Calculated properties

We ran DFT-r2SCAN on AlCuNiY in R3m, rhombohedral and found that its 4d orbital population per Y atom (occupied states) is 2.1, its centroid of the occupied Y 4d PDOS (E_F = 0) is -2.41 eV, its 3d orbital population per Ni atom (occupied states) is 8.9, its centroid of the occupied Ni 3d PDOS (E_F = 0) is -1.93 eV, its 3d orbital population per Cu atom (occupied states) is 9.7 and its centroid of the occupied Cu 3d PDOS (E_F = 0) is -3.62 eV.